First-principles data

We ran DLPNO-CCSD(T)/CBS//B3LYP-D4 plus ωB97M-V/SMD solvation on the formation of Sc(OH)2(OOH)(H2O) and Si(OH)4 from H2O2 and Si(OH)3(OSc(OH)2(H2O)) in an aqueous medium (in pure water, 1 M undissociated molecules, continuum solvation only) (remark: checked against only a few measurements) and found that its reaction free energy at 25 °C is 5.7 kJ/mol.
We ran DLPNO-CCSD(T)/CBS//B3LYP-D4 plus ωB97M-V/SMD solvation on S(O)2(OH)(OOH) + SiH(OH)2(SiH3) → H2SO4 + Si(OH)3(SiH3) (in water) (in pure water, 1 M undissociated molecules, continuum solvation only) (remark: checked against only a few measurements) and found that its reaction free energy at 25 °C is -479.7 kJ/mol.
When HF + Sn(OH)3(OSiF3) → SiF4 + Sn(OH)4 (in water) (in pure water, 1 M undissociated molecules, continuum solvation only) is calculated with LC-ωPBE-D3(BJ)/SMD//B3LYP-D4 (remark: checked against only a few measurements; the continuum hydrates HF too weakly), the reaction free energy at 25 °C is -6.0 kJ/mol.
We ran ωB97M-V/C-PCM//B3LYP-D4 on the formation of Si(OH)4 and Si(OH)(OSiH3)3 from H2O and Si(OH)3(OSi(OSiH3)3) in an aqueous medium (in pure water, 1 M undissociated molecules, continuum solvation only) (remark: checked against only a few measurements) and found that its reaction free energy at 25 °C is 3.4 kJ/mol.
We ran ωB97M-V/C-PCM//B3LYP-D4 on Si(NH2)2(OSiH3)(NHSiH3) + H2O2 → SiH3(NH2) + Si(NH2)2(OOH)(OSiH3) (in water) (in pure water, 1 M undissociated molecules, continuum solvation only) (remark: checked against only a few measurements) and found that its reaction free energy at 25 °C is -23.7 kJ/mol.
When the aqueous reaction HOCl + H16Si10 (SMILES [SiH2]1[SiH]2[SiH2][SiH]3[SiH2][SiH]1[SiH2][SiH]([SiH2]2)[SiH2]3) → HCl + H16OSi10 (SMILES O[SiH]1[SiH]2[SiH2][SiH]3[SiH2][SiH]([SiH2]2)[SiH2][SiH]1[SiH2]3) (in pure water, 1 M undissociated molecules, continuum solvation only) is calculated with ωB97M-V/C-PCM//B3LYP-D4 (remark: checked against only a few measurements), the reaction free energy at 25 °C is -317.1 kJ/mol.